CsSb in P41 | HSEsol | computed band gap: 1.08 eV; vs observed: CsSb (P212121): band gap 0.8 eV
SnGaBa in #194 | r²SCAN | computed band gap: 0.00 eV